Crystal & Symmetry & Case & Functional & Remark & Result \\
\hline
Mo$_4$Ag & No. 87 & - & PBEsol & - & ΔE$_f$ 0.35 eV atom⁻¹ \\
Mg$_2$ZnN$_2$ & No. 139 & biaxial ε$_∥$ = -3.6%, (100) plane & LDA & - & strain energy 36.83 meV atom⁻¹; direction-averaged in-plane stress σ$_{ip}$ (positive for tension) -15.05 GPa \\
Mg$_2$Ga$_2$PN & No. 74 & - & r²SCAN & - & mean nearest-neighbour (NN) separation for phosphorus 2.276 angstrom \\
Sr$_2$Ag$_3$Al & No. 8 & - & r²SCAN+SOC & - & average volume per atom 25.3 Å³ per atom \\
AlS & No. 194 & - & HSE06+D3 & - & theoretical E$_g$ 2.47 eV \\
MgCdSe2 & P-4m2 & -2.4% biaxial strain in the (001) plane & r²SCAN & - & strain perpendicular to the (001) plane 3.369 % \\
Cu$_2$HgSnSTe$_2$Se & No. 8 & - & PBEsol & - & bulk modulus K 58 GPa \\
MgScSi2 & P4/mmm & - & MACE-MPA-0 (machine-learned potential) & - & G$_{Hill}$ 44.91 GPa; E$_{Hill}$ 112.7 GPa; elastic constant C$_{11}$ 110.9 GPa; elastic constant C$_{12}$ 51.03 GPa; elastic constant C$_{13}$ 52.96 GPa; elastic constant C$_{33}$ 162.4 GPa \\
BaLa2O4 & Cmcm & - & HSE12s & without LO-TO splitting & highest Γ-point phonon frequency 531 cm^-1 \\
Ti2VCu & P42/mmc & - & PET-MAD-S 1.6 (machine-learned potential) & - & G$_{Hill}$ 56.25 GPa; E$_{Hill}$ 145.7 GPa; elastic constant C$_{11}$ 198.6 GPa; elastic constant C$_{12}$ 60.55 GPa; elastic constant C$_{13}$ 82.35 GPa; elastic constant C$_{33}$ 223.6 GPa \\
CuY2ScN & P4/mmm & - & optB88-vdW & doubtful: it includes the strain energy of another functional's geometry & ΔE$_f$ -0.89 eV atom⁻¹ \\
HfAuNiZn & No. 216 & - & PET-OMat-S (machine-learned potential) & - & G$_{Hill}$ 10.07 GPa; E$_{Hill}$ 29.52 GPa; elastic constant C$_{11}$ 150.2 GPa; elastic constant C$_{12}$ 143.3 GPa; elastic constant C$_{44}$ 19.94 GPa; Poisson's ratio (Voigt–Reuss–Hill average) 0.466 \\
CsCdBiCl$_6$ & No. 149 & - & PET-OMAD-S (machine-learned potential) & - & ΔE$_f$ -1.32 eV atom⁻¹ \\
Ti$_6$Mn$_3$TlIn$_2$ & No. 65 & - & MACE-MPA-0 (machine-learned potential) & doubtful: it relaxed to a cell whose proportions differ from the given one's by over 8% & average volume per atom 16.3 Å³ per atom \\
PtNiAl$_2$ & No. 225 & - & HSE06 & - & ΔE$_f$ -0.96 eV atom⁻¹ \\
MgHfCu$_2$Ga$_2$ & No. 164 & - & r²SCAN & - & density 8.150 g/cm3; mean distance to the closest neighbouring atom 2.588 angstrom; lattice parameter a 4.227 angstrom; lattice constant c 6.180 angstrom; mean Hf-site bond distance (CN = 14) 2.867 angstrom \\